Computed values

formula, method, remark, "first moment of the d-projected DOS of top-layer Co, relative to the Fermi level [eV]"
Co(0001) with 0.25 ML of adsorbed C, RPBE, the added element's arrangement is assumed, -1.45